Crystal & Space group & System & lab value & Method & Remark & Hole mass (harmonic mean over directions) [m_e] \\
\hline
PbH$_{4}$O$_{2}$Br$_{2}$ & C2/m & - & - & DFT (PBEsol) & - & 1.355 \\
AlNaSiS$_{4}$ & I$\bar{4}$ & in the AgAlSiS$_{4}$ lattice & - & DFT (PBEsol) & doubtful & 1.843 \\
rhombohedral Se & R-3 & at 4.5 GPa & Se (trigonal, P3121) at ambient pressure: hole mass 1.4 m_e (density-of-states) & HSE06+D3 & doubtful & 1.423 \\
Pb$_{3}$O$_{4}$ & Pbam & [100] axis strained uniaxially by +0.5% & - & SOGGA11 & - & 0.796 \\